Calculated properties

Calculations on gaseous Ta(OMe)4 (name: tetramethoxotantalum) with ωB97M-V//ωB97X-D3(BJ) yield a tantalum 5d content of the orbital vacated by vertical electron removal of 60 %, a tantalum 6s content of the orbital vacated by vertical electron removal of 24 %, an oxygen 2p content of the orbital vacated by vertical electron removal of 13 % and a √⟨r²⟩ of the orbital emptied upon vertical ionization of 1.6 Å. With ωB97M-V//ωB97X-D3(BJ), we obtain for gaseous TaFCl (name: chlorofluorotantalum) (remark: a ground state's spin is unsure) a tantalum 5d content of the orbital vacated by vertical electron removal of 96 % and a √⟨r²⟩ of the orbital emptied upon vertical ionization of 1.3 Å. With ωB97M-V//ωB97X-D3(BJ), we obtain for gaseous TaCl3Br (name: bromotrichlorotantalum) a tantalum 5d content of the orbital vacated by vertical electron removal of 65 %, a chlorine 3p content of the orbital vacated by vertical electron removal of 19 %, a bromine 4p content of the orbital vacated by vertical electron removal of 8 %, a contribution from outside the free atoms' occupied shells to the orbital emptied by vertical ionisation of 6 % and a √⟨r²⟩ of the orbital emptied upon vertical ionization of 1.7 Å. Calculations on gaseous TaEtCl2 (name: dichloro(ethyl)tantalum) with ωB97M-V//ωB97X-D3(BJ) (remark: a ground state's spin is unsure) yield a tantalum 5d content of the orbital vacated by vertical electron removal of 88 %, a chlorine 3p content of the orbital vacated by vertical electron removal of 4 % and a √⟨r²⟩ of the orbital emptied upon vertical ionization of 1.4 Å. Calculations on gaseous TaHF2 (name: difluorohydridotantalum) with ωB97M-V//ωB97X-D3(BJ) (remark: a ground state's spin is unsure) yield a tantalum 5d content of the orbital vacated by vertical electron removal of 94 % and a √⟨r²⟩ of the orbital emptied upon vertical ionization of 1.3 Å. Calculations on gaseous Ta(OH)3 (name: trihydroxotantalum) with ωB97M-V//ωB97X-D3(BJ) yield a tantalum 5d content of the orbital vacated by vertical electron removal of 58 %, a tantalum 6s content of the orbital vacated by vertical electron removal of 40 % and a √⟨r²⟩ of the orbital emptied upon vertical ionization of 1.6 Å. With ωB97M-V//ωB97X-D3(BJ), we obtain for gaseous TaCl3I (name: trichloroiodotantalum) a tantalum 5d content of the orbital vacated by vertical electron removal of 65 %, a chlorine 3p content of the orbital vacated by vertical electron removal of 18 %, an iodine 5p content of the orbital vacated by vertical electron removal of 10 %, a contribution from outside the free atoms' occupied shells to the orbital emptied by vertical ionisation of 6 % and a √⟨r²⟩ of the orbital emptied upon vertical ionization of 1.8 Å. Calculations on gaseous TaI4 (name: tantalum tetraiodide) with ωB97M-V//ωB97X-D3(BJ) yield a tantalum 5d content of the orbital vacated by vertical electron removal of 64 %, an iodine 5p content of the orbital vacated by vertical electron removal of 31 %, a contribution from outside the free atoms' occupied shells to the orbital emptied by vertical ionisation of 4 % and a √⟨r²⟩ of the orbital emptied upon vertical ionization of 2.0 Å. With ωB97M-V//ωB97X-D3(BJ), we obtain for gaseous Ta(NEt2)3 (name: tris(diethylamido)tantalum) a tantalum 5d content of the orbital vacated by vertical electron removal of 65 %, a tantalum 6s content of the orbital vacated by vertical electron removal of 30 % and a √⟨r²⟩ of the orbital emptied upon vertical ionization of 1.7 Å.